At the WC level, ZrFeRhGa in F-43m shows a density of states within about 0.2 eV of the Fermi level of 0.163 states/eV per atom and a mean Fermi velocity of 2.801 10⁵ m/s.

According to r²SCAN+rVV10, trigonal NbSnPtS6 in P3m1 (at 2 GPa) has a density of states within about 0.2 eV of the Fermi level of 0.255 states/eV per atom.